First-principles data

| formula | space group | functional | formation energy [eV per atom] |
|---|---|---|---|
| Pd₃Pt₃Y₂ | Pmmm, #47 | r2SCAN | -0.98 |